Cu2Au6Zn (space group C2/m) | DFT-r2SCAN | electrons per atom (filled shells, Cu 3d) 9.8 | band centre from the Fermi level (filled shells, Cu 3d) -2.44 eV | electrons per atom (filled shells, Au 5d) 9.8 | band centre from the Fermi level (filled shells, Au 5d) -4.69 eV | electrons per atom (filled shells, Zn 3d) 10 | band centre from the Fermi level (filled shells, Zn 3d) -7.76 eV
LaRhIrGe2 (space group P4/nmm) | DFT-r2SCAN | mean Bader charge (La) 1.63 e | mean Bader charge (Rh) -0.63 e | mean Bader charge (Ir) -1.32 e | mean Bader charge (Ge) 0.16 e
Y₈CP₃S₄ (space group R-3m) | DFT-r2SCAN | states at the Fermi level 0.29 per eV per atom
YNi₅Sn₂ (space group Immm) | DFT-r2SCAN | absorption of a small sphere in water (400 to 700 nm) 21 μm²/μm³ | absorption of a small sphere in water (700 to 1350 nm) 5.0 μm²/μm³
Cu₂InGaTe₄ (space group I-42m) | r2SCAN+rVV10 | gap slope with pressure 34.5 meV/GPa | calculated gap slope with log volume -1.90 eV | calculated least direct gap slope with log volume -3.38 eV | hydrostatic bulk modulus 55.1 GPa
lanthanum yttrium sulfide (LaYS₃) (space group P2₁/m) | DFT-r2SCAN | elastic constant (C46) -2.9 GPa
NiTi₂Te₄ (space group C2/m) | DFT-HSE06 | calculated band gap 0.00 eV
Hf3Zr3RhSb2 (space group P-62m) | DFT-r2SCAN | formation energy -0.72 eV per atom
YMgB4 (space group Pbam) | DFT-r2SCAN | electrons per atom (filled shells, Y 4d) 2.0 | band centre from the Fermi level (filled shells, Y 4d) -3.48 eV | electrons per atom (filled shells, B 2p) 2.7 | band centre from the Fermi level (filled shells, B 2p) -3.58 eV
Nb2Ga3Al4 (space group C2/m) | DFT-r2SCAN | shear modulus 67.9 GPa | Young's modulus 171 GPa | Poisson ratio 0.26 | density 5.80 g/cm³ | hydrostatic bulk modulus 117 GPa | universal anisotropy index 1.0
Ca4InGa3 (space group Pmm2) | DFT-r2SCAN | interband ε2 (0.5 eV) 11 | interband ε2 (0.75 eV) 12 | interband ε2 (1 eV) 12 | interband ε2 (1.25 eV) 23 | interband ε2 (1.5 eV) 25 | interband ε2 (2 eV) 16
Ni₇Sn₃ (space group C2/m) | DFT-r2SCAN | elastic constant (C46) 2.5 GPa